Calculated properties

At the PBE0-D4//rev-vdW-DF2 level, solid Mn2(C7H12N3)2(C5H5)2 (C7H12N3 has SMILES C1CN=C2[N-]CCCN2C1) (P-1 molecular crystal with 1 formula unit in the primitive unit cell) (remark: the same calculation in rev-vdW-DF2 missed its lab check on differences between like compounds; melting and decomposition are ignored; this method overstates metal-organics' vapor pressures, on average over tenfold; the crystal's bond lengths may be wrong, to judge by measurements; a very soft mode may overstate the entropy and pressure) shows a common logarithm of the equilibrium vapor pressure in Pa at 25 °C of -8.6, a common logarithm of the equilibrium vapor pressure in Pa at 200 °C of 1.7, a common logarithm of the equilibrium vapor pressure in Pa at 250 °C of 3.3, a common logarithm of the equilibrium vapor pressure in Pa at 300 °C of 4.7 and a T_sub at a vapor pressure of 1 Torr of 486 K.